Computed values

Ca3CuZn2 (Pnma) | DFT (r2SCAN) | PDOS(EF) of calcium 3d orbitals per eV per atom of Ca 0.59 | PDOS(EF) of copper 3d orbitals per eV per atom of Cu 0.059 | PDOS(EF) of zinc 3d orbitals per eV per atom of Zn 0.005
SO3 (sulfur trioxide) (P21/c) | r2SCAN+rVV10 | single-crystal elastic constant C46 -1.5 GPa
Pr4O3I4 (Pmm2) | r2SCAN+rVV10 | distance between the nearest praseodymium and oxygen atoms 2.35 angstrom | distance between the nearest praseodymium and iodine atoms 3.40 angstrom
YNiZn4 (P-6m2) | DFT (r2SCAN) | absorptive part of the interband relative permittivity at 3 eV 13 | absorptive part of the interband relative permittivity at 5 eV 8.8
Nb3Mo2Rh (P4/mmm) | DFT (r2SCAN) | distance between the nearest niobium and molybdenum atoms 2.74 angstrom | distance between the nearest niobium and rhodium atoms 2.79 angstrom
TmCr2Si2 (I4/mmm) | DFT (r2SCAN) | reflectance at 450 nm 40 % | reflectance at 550 nm 50 % | reflectance at 633 nm 55 % | reflectance at 650 nm 54 %
C5H11NNiO7S (P21) | r2SCAN+rVV10 | distance between the nearest hydrogen and oxygen atoms 0.97 angstrom | distance between the nearest nitrogen and hydrogen atoms 1.02 angstrom | distance between the nearest hydrogen and carbon atoms 1.09 angstrom | distance between the nearest carbon and oxygen atoms 1.25 angstrom | distance between the nearest carbon and sulfur atoms 1.81 angstrom | distance between the nearest nickel and oxygen atoms 2.02 angstrom
Ti3Fe2In (P4/mmm) | DFT (r2SCAN) | atomic volume 15.5 Å3/atom
Pa2Se4Br (Ima2) | r2SCAN+rVV10 | atomic volume 28.4 Å3/atom
V7S8 (P-1) | DFT (r2SCAN) | net spin moment 0.20 μ_B/atom
NaTl(BH4)2 (R-3m) | hybrid DFT (HSE06) | calculated E_gap 4.99 eV
La6Ir3Au2 (C2/m) | DFT (r2SCAN) | mean Bader effective charge QB of La 1.38 e | mean Bader effective charge QB of Ir -1.89 e | mean Bader effective charge QB of Au -1.32 e
BiMgAuTe3 (P21/m) | hybrid DFT (HSE06) | calculated E_gap 0.00 eV
Ag7Zn2Al2 (Imm2) | DFT (r2SCAN) | absorptive part of the interband relative permittivity at 0.5 eV 79 | absorptive part of the interband relative permittivity at 0.75 eV 39 | absorptive part of the interband relative permittivity at 1 eV 35 | absorptive part of the interband relative permittivity at 1.25 eV 31 | absorptive part of the interband relative permittivity at 1.5 eV 21 | absorptive part of the interband relative permittivity at 2 eV 12
ScHf2NiIr2Al3 (Amm2) | DFT (r2SCAN) | atomic volume 16.5 Å3/atom
AgPd(SO4)2 (C2/m) | DFT (r2SCAN) | single-crystal elastic constant C11 80.6 GPa | single-crystal elastic constant C12 33.5 GPa | single-crystal elastic constant C13 30.1 GPa | single-crystal elastic constant C22 167 GPa | single-crystal elastic constant C23 56.6 GPa | single-crystal elastic constant C33 83.2 GPa
Ni3GeAs (Pmmn) | DFT (r2SCAN) | real part of the relative permittivity at 633 nm -2.9 | imaginary part of the dielectric function at 633 nm 14
GaAl2 (Pnma) | DFT (r2SCAN) | width of the photon-energy range with hyperbolic dispersion 0.00 eV | average interband contribution to Im(ε) in the 800–2500 nm range 68
rock-salt AgBr (Fm-3m) | DFT (r2SCAN) | silver 4d occupation number per atom 9.9 | VBM-referenced center of mass of the occupied Ag 4d partial DOS -2.51 eV | bromine 4p occupation number per atom 5.5 | VBM-referenced center of mass of the occupied Br 4p partial DOS -2.96 eV
Y6Pd2Zn (Immm) | DFT (r2SCAN) | average Bader volume of Y 22.2 Å3 | average Bader volume of Pd 31.9 Å3 | average Bader volume of Zn 38.2 Å3
LaPtCu (P63/mmc) | DFT (r2SCAN) | shear elastic modulus 17.6 GPa | Young modulus 49.9 GPa | Poisson's ratio 0.41 | mass per unit volume 10.2 g/cm^3 | B 90.4 GPa | A^U 1.2
Nb14WFe (P4/mmm) | DFT (r2SCAN) | mean Bader effective charge QB of Nb 0.12 e | mean Bader effective charge QB of W -0.99 e | mean Bader effective charge QB of Fe -0.71 e
Ca2Mg2In2N (I41/amd) | DFT (r2SCAN) | λ at the reflectance dip 520 nm | reflectivity at the dip 52 %
SrCaZnAl (F-43m) | DFT (r2SCAN) | plasma energy ħω_p 4.98 eV | rms band velocity at the Fermi level 6.86 ×10⁵ m/s | resistivity–mean free path product (ρλ) 14.3 ×10⁻¹⁶ Ω m²